First-principles data

- PbMn2Cl6(11-20) surface in P-31m, film thickness 6.4 Å: r²SCAN+rVV10 valence band maximum below the vacuum level 6.57 eV
- Ba2CaS3 in P-3m1, Sb substituting for S (next to 3 Ba and 3 Ca), 1 in 12: r2SCAN net spin magnetisation per cell 0.997 μB, maximum local spin moment 0.293 μB
- Ta4Ru(1 0 0) surface in I4/m, film thickness 10.8 Å: HSE06 E_vac − EF 3.79 eV
- Rb5CuSb2 in R-3m: PET-OMat-S+D3(BJ) (machine-learned potential) cell volume per atom 38.7 Å^3/atom
- tetragonal perovskite BaTiO3, lutetium-for-barium substitution, sublattice concentration 1/8: WC (remark: doubtful: it includes the strain energy of another functional's geometry) ΔE_sub 0.10 eV
- ordered Cd0.4Hg0.6S0.6Se0.4 in Imm2: PET-MAD-S 1.6 (machine-learned potential) compression modulus 52 GPa
- Sc2PBi in R-3m: r²SCAN+SOC DOS within ~0.4 eV of EF 0.354 states/eV per atom
- Pd4Au5 in I4/mmm, (100) surface, 17.0 Å film: r2SCAN computed band gap 0.00 eV